First-principles data

| formula | system | theory | remark | shortest bond length Si-O [Å] | longest bond length Si-O [Å] | bond length Si-N (to the adsorbate) [Å] |
|---|---|---|---|---|---|---|
| dried non-crystalline SiO2 with strained, surface-exposed Si and free OH at an areal density of 1.4 nm⁻² | surface Si atom (bonded to 3 O, and to N of the adsorbate; 0.9 Å below the adsorbate-free surface's top heavy atom) beside reacted Zr(NEtMe)4 (split into C9H24N3Zr (on O and Si) and C3H8N (on Si)), adsorbed at a surface density of 0.69 × 10¹⁴ per cm² | r²SCAN+rVV10 | one small patch, and a learned potential made the glass; the surface is metastable, as it has a lower form; other products may be lower | 1.60 | 1.66 | 1.70 |